Calculated properties

- MoPd12Au3 in P4/mmm, neutral Pd vacancy (site 5 of 5), 32-atom cell: DFT-LDA density of states within about 0.4 eV of the Fermi energy 1.113 states/eV per atom
- W$_{2}$B$_{3}$ in Imm2, neutral W vacancy (8-fold site), 25 atoms per supercell: DFT-LDA density of states within about 0.4 eV of the Fermi energy 0.254 states/eV per atom